According to PET-OMat-S (machine-learned potential), MgHg3SeTe2S [Pm] (lattice fixed to that of MgCd3SeTe2S) has a lowest zone-center optical phonon frequency (negative if imaginary) of 14.05 cm-1.

At the rSCAN level, HfMoZrCN2 [Cmcm] (external pressure of 4 GPa) shows an electronic DOS in a window of about ±0.4 eV centered on the Fermi energy of 0.523 states/eV per atom.

At the rVV10 level, Ag2HgSnS2Se2 [Fmm2] (-1.2% (001) biaxial strain) shows a strain-induced change in total energy of 0.888 meV/atom and an average of the two in-plane principal stresses (tension taken as positive) of -0.421 GPa.

According to GGA-PBEsol, GaIn4P2As3 [Imm2] has a mean atomic volume of 25.9 Å³/atom.

At the SevenNet-l3i5 (machine-learned potential) level, Rb2Pd3Se4 [Fmmm] (remark: without LO-TO splitting) shows a maximum zone-center phonon frequency (no LO-TO splitting) of 211 cm-1.

At the vdW-DF3-opt2 level, PbCu2SiSe2Te2 [C2] shows a mean atomic volume of 24.9 Å³/atom.

At the PBEsol+SOC level, LaWO4 [Cmmm] shows a theoretical electronic band gap of 0.00 eV.

According to HSE, Ga3Al2PAs4 [R3m] has an E_form of -0.53 eV atom⁻¹.